First-principles data

Calculations on the Rh_Cu + H_i defect complex in cubic Cu in Fm-3m (108-site supercell) with r2SCAN meta-GGA (remark: not checked against measurements; only an order of magnitude, with no vibrational entropy) yield a log10 of the equilibrium association constant K = [XY]/([X][Y]) in dilute solution at 100 °C (pair and free-solute concentrations per host atom) of 3.7 and a log10 of the equilibrium association constant K = [XY]/([X][Y]) in dilute solution at 400 °C (pair and free-solute concentrations per host atom) of 2.5.
Calculations on the etch step *Zn + *OH + HF(g) → *Zn-F + H2O(g) (HF turning OH into H2O, with its F going to Zn) on amorphous InGaZnO4 with 6.9 OH per nm² (1.16 nm² cell) with HSE06-D3(BJ)//r2SCAN+rVV10 (remark: not checked against measurements; one patch of a glass that a learned potential made; the surface is metastable, as it has a lower form) yield an adsorption energy of the unreacted molecule (negative = exothermic) of -0.94 eV, an energy change of reaction, separated reactants to products after desorption of 0.25 eV, a reaction energy from the separated reactants to the separated products, at the best site found of -0.28 eV and a reaction energy from the separated reactants to the adsorbed products, before desorption of -1.20 eV.
With HSE06 hybrid DFT, we obtain for the carbon-lanthanum pair (C_{O}–La_{Hf}) in monoclinic HfO2 in P2_1/c (on the O site with 4 Hf neighbours at a mean 2.20 Å, net spin 0 μB at charge -1 and 1 μB at charge -2, in a metastable form at charge -1) (remark: a lower electronic state was found; the host also self-traps holes; such values missed their lab check) an emission linewidth at 0 K for hole capture by the -2 charge state of 0.46 eV.
With DFT (PBEsol), we obtain for Ag randomly substituted for Ir in cubic Ir in Fm-3m (5.8 per 100 lattice sites) a mass per unit volume of 21.9 g cm⁻³ and a ΔV/V0 vs. the defect-free crystal with equal site count (uncertainty ≥ 0.5 percentage points) of 0.8 %.
Calculations on the scandium-carbon pair (Sc_{Si}–C_{i}) in 4H-SiC (4H polytype, charge 0, spin 1/2, on the quasi-cubic site of Si, about Cs symmetry, nucleus: C with 1 C at 1.29 Å, 1 Si at 1.75 Å and 1 Sc at 2.18 Å, part of the defect, 1.29 Å from the atom with the most spin) with DD-PBE0 on HSE06 geometries yield a ¹³C isotropic hyperfine parameter a_iso of 22.6 MHz, a ¹³C anisotropic hyperfine parameter b (A∥ = a + 2b) of 22.2 MHz and a N↑ − N↓ in the atom's Voronoi cell of 0.225 electrons.
With HSE06 hybrid DFT, we obtain for Al on Ga's site near the interface of amorphous HfO2 on amorphous InGaZnO4 (2.9 Å into the amorphous InGaZnO4 from interface 1) (remark: one site in one model; involves a charge at which the stack's own anions bond to each other; this method missed its lab check) a trap energy ET − EV for the +2/0 transition, with respect to the a-InGaZnO4 valence band of 1.07 eV.
With r2SCAN+rVV10, we obtain for an orthorhombic (Pca2_1) Hf0.5Zr0.5O2(001) ferroelectric capacitor with Ti-terminated TiN(111) electrodes at zero bias (8 cation planes thick, ordered alloy, rock-salt TiN strained to fit the film, abrupt single-domain model, polarization counted from cubic fluorite, with Hf in place of all the outermost cations at its top interface, polarized toward the top interface, at the interface that the polarization points away from) (remark: not checked against measurements) a density of atomic contacts across the interface between film-side O and electrode-side Ti of 22.7 per nm², a smallest interatomic separation between film-side O and electrode-side Ti of 2.07 angstrom, an average O(film)–Ti(electrode) bond length of 2.16 angstrom, a density of atomic contacts across the interface between film-side Zr and electrode-side Ti of 13.9 per nm², a smallest interatomic separation between film-side Zr and electrode-side Ti of 2.91 angstrom and an average Zr(film)–Ti(electrode) bond length of 3.47 angstrom.
With LC-ωPBE-D3(BJ)/SMD//B3LYP-D4, we obtain for the aqueous cleavage of the Si-Si bond of SiF3-Si(SiH3)2GeH3 (a cluster model of SiGe) by water (3 further explicit waters, in pure water, associative path) (remark: this method missed its lab check) an overall free-energy barrier ΔG‡ (25 °C, largest climb from the reactants or any earlier minimum) of 91.8 kJ mol⁻¹ and a log10 of the per-bond transition state theory rate in s⁻¹ at 25 °C in pure H2O of -3.3.